Computed values

rhombohedral vanadium diselenide (No. 160), 1 GPa / r2SCAN+D3(BJ) (remark: without LO-TO splitting) / maximum zone-center phonon frequency (no LO-TO splitting): 358 cm^-1
hexagonal Mg<sub>4</sub>IrPdIn<sub>2</sub> (No. 187) / DFT (PBEsol) / average volume per atom: 19.3 Å³/atom
tetragonal K<sub>2</sub>BeGeTe<sub>4</sub> (No. 82) / SOGGA11 / calculated minimum direct energy gap: 1.707 eV
monoclinic VTiCN (No. 10) / TM / DOS near E<sub>F</sub> (about ±0.2 eV): 0.412 states/eV per atom
Ga2GeTe (I-42d), +1% biaxial strain in the (001) plane / DFT (r2SCAN) (remark: without LO-TO splitting) / maximum zone-center phonon frequency (no LO-TO splitting): 287 cm^-1
cubic Hf<sub>4</sub>N (No. 221) / SCAN / enthalpy of formation: -0.81 eV atom⁻¹
trigonal Ga<sub>3</sub>Al<sub>2</sub>BAs<sub>6</sub> (No. 156), +0.8% (0001) biaxial strain / DFT (PBEsol) (remark: without LO-TO splitting) / maximum zone-center phonon frequency (no LO-TO splitting): 618 cm^-1
stannite Cu2CdSnS4 (I-42m), +1.2% uniaxial strain along [100] / PET-MAD-S 1.6 (machine-learned potential) / lowest Γ-point phonon frequency excluding acoustic modes (imaginary reported as negative): 60.44 cm^-1
trigonal Ca<sub>2</sub>H<sub>2</sub>O<sub>2</sub>ClBr (No. 156) / DFT (PBEsol) / elastic stiffness c13: 27.76 GPa / elastic stiffness c33: 58.74 GPa / elastic stiffness c44: 16.86 GPa / isotropic Poisson ratio (VRH): 0.303 / longitudinal sound velocity v<sub>l</sub> (polycrystalline): 4.911 km/s / transverse sound velocity v<sub>t</sub> of the polycrystalline aggregate: 2.609 km/s
tetragonal Y<sub>4</sub>Ru<sub>3</sub>Pd (No. 123) / hybrid DFT (HSE06) / enthalpy of formation: -0.61 eV atom⁻¹
Ca3BPO3 (P63/mmc) / MACE-MPA-0+D3(BJ) (machine-learned potential) / lowest Γ-point phonon frequency excluding acoustic modes (imaginary reported as negative): 72.85 cm^-1
trigonal BaSr<sub>2</sub>MgSi<sub>2</sub>O<sub>8</sub> (No. 164) / DFT (r2SCAN) (remark: without LO-TO splitting) / maximum zone-center phonon frequency (no LO-TO splitting): 1013 cm^-1
Ca2TaN3 (C2/c) / PET-OMat-S+D3(BJ) (machine-learned potential) / enthalpy of formation: -1.41 eV atom⁻¹
cubic Au<sub>3</sub>NbTe<sub>4</sub> (No. 215), -2% (110) biaxial strain / DFT (r2SCAN) / volumetric mass density: 8.218 g/cm^3 / mean nearest-neighbor separation: 2.705 Å / minimum distance from Nb to its nearest neighbors: 2.725 Å / distance from niobium to the furthest atom in its first coordination sphere: 2.725 Å / out-of-plane strain normal to (110): 1.506 %
monoclinic Ti<sub>4</sub>AsPS<sub>4</sub> (No. 10) / r2SCAN+D3(BJ) / volumetric mass density: 3.939 g/cm^3 / mean nearest-neighbor separation: 2.429 Å / lattice constant a: 6.015 Å / lattice parameter b: 3.462 Å / unit-cell parameter c: 8.849 Å / conventional-cell β: 103.2 degrees
trigonal Hf<sub>3</sub>C<sub>2</sub>N (No. 164) / hybrid DFT (HSE06) / average volume per atom: 12.2 Å³/atom
triclinic TiNi<sub>2</sub>Al<sub>9</sub> (No. 2) / BEEF-vdW / enthalpy of formation: -0.24 eV atom⁻¹
rhombohedral lithium iridium selenide LiIrSe2 (R-3m), (11-20) in-plane biaxial strain of -1.5% / DFT (PBEsol) (remark: doubtful) / static k value: 32.2
tetragonal In<sub>2</sub>AlP<sub>2</sub>As (No. 119), +1.6% (001) biaxial strain / DFT (r2SCAN) (remark: without LO-TO splitting) / maximum zone-center phonon frequency (no LO-TO splitting): 389 cm^-1
monoclinic Ge<sub>6</sub>S<sub>3</sub>Se<sub>2</sub>Te (No. 12) / SCAN / calculated E<sub>g</sub>: 0.00 eV
triclinic LiCuInAlTe<sub>3</sub>S (No. 1) / vdW-DF2 / m<sub>h</sub>* (harmonic average over directions): 0.334 mₑ / E<sub>mix</sub> (ref. LiCuInAlTe<sub>4</sub> and LiCuInAlS<sub>4</sub>, both I-4): 20.93 meV per atom
PbCd2Se2S (Cm) / DFT (PBEsol) / enthalpy of formation: -0.47 eV atom⁻¹
Ti2BP (P63/mmc) / DFT (PBEsol) / lowest Γ-point phonon frequency excluding acoustic modes (imaginary reported as negative): 159.5 cm^-1 / basal-plane resistivity due to electron-phonon scattering at room temperature: 15.91 μΩ cm / phonon contribution to the c-axis resistivity at room temperature: 16.36 μΩ cm / e-ph coupling constant: 0.207 / electronic mean free path ℓ at room temperature: 11.84 nm
beta-aluminium titanate (No. 63), +2% strain along the [001] axis, no transverse cell relaxation / DFT (r2SCAN) / mean nearest-neighbor separation: 1.853 Å / minimum distance from Ti to its nearest neighbors: 1.838 Å / distance from titanium to the furthest atom in its first coordination sphere: 2.181 Å